formula	space group	system	method	M<sub>tot</sub> per cell [Bohr magnetons]	maximum local spin moment [Bohr magnetons]
LaNiO3	Imma	Mg substituting for Ni, 1 in 8	HSE06	6	1.555
post-perovskite MgGeO<sub>3</sub>	#63	substitutional Ir on the Mg site, 1 out of 6	PBEsol	0.958	0.634
wurtzite AlN	#186	substitutional Mn on the Al site, 1 out of 36	PBEsol	4	3.084
1T-HfSe<sub>2</sub>	#164	substitutional Mn on the Hf site, 1 out of 9	LDA	3	2.974